HF<sub>2</sub>⁻ attack on a Ti(OH)<sub>3</sub>-OTi(OH)<sub>3</sub> cluster representing TiO<sub>2</sub> with Ti–O bond rupture in aqueous medium, 3 additional explicit H₂O, etchant at 1 mol L⁻¹, path starting with binding of the new group at the metal center; PBE0-D3(BJ)/SMD//B3LYP-D4 (remark: this method missed its lab check; includes the metal's uptake of water; the metal may hold too few waters; forms with a further bridge, which can be much lower, were left out); Gibbs free energy change at 25 °C from the separated reactants to transition state 1 (Ti-F bond-forming step) 17.6 kJ/mol; Gibbs energy of the Ti–F bond-forming transition state (TS2) at 25 °C measured from the reactants at infinite separation 7.0 kJ/mol; relative Gibbs energy of TS3 (Ti-O scission, 25 °C, separated reactants = 0) 4.1 kJ/mol
a-InGaZnO<sub>4</sub> (cooling rate 3 K/ps), O atom (bonded to 1 In, 1 Ga and 2 Zn; 3.27 Å from the defect) at an O vacancy (charge +2; the missing O was bonded to 1 Ga and 2 Zn; nearest metals Zn at 2.1 Å, Ga at 2.1 Å, Zn at 2.9 Å, In at 2.9 Å and Ga at 3.1 Å); LAK on r2SCAN geometries (remark: such values missed their lab check; a learned potential made the glass; includes a lasting rearrangement of the glass); ¹⁷O QCC (C_Q) 3.08 MHz
the reaction RhCl(CO)2* → RhCl(CO)* + CO* on Rh(111) precovered with 11.9 Al per nm², 1.01 nm² cell; r2SCAN+rVV10//rev-vdW-DF2 (remark: the same calculation in rev-vdW-DF2 missed its lab check on clean surfaces' barriers; the search may have missed a lower arrangement of the layer; the slab's lower magnetic state isn't used); TS energy vs. gas-phase reactant -3.73 eV; change in transition-state energy from the clean surface, with both energies relative to the gas 0.09 eV
Ru2Al3 (space group I4/mmm), Re on Al's site, the lowest of the inequivalent sites, rich limits set by the pure elements or spontaneous vacancies, ignoring other compounds; RPBE on r2SCAN geometries (remark: not checked against measurements); solution energy of Re under Ru-rich conditions, relative to bulk Re 0.61 eV; solution energy of Re under Al-rich conditions, relative to bulk Re 1.73 eV